Calculations on the gas-phase reaction Ta(CF3)F4 → Ta(CF3)F3 + F with a collision-limit estimate on r2SCAN-D4//PBE0-D3(BJ) (remark: not checked against measurements) yield an upper-bound log10 k(p→∞) at 200 °C, with k in s⁻¹ of -47.3, an upper-bound log10 k(p→∞) at 300 °C, with k in s⁻¹ of -36.0 and an upper-bound log10 k(p→∞) at 400 °C, with k in s⁻¹ of -28.1.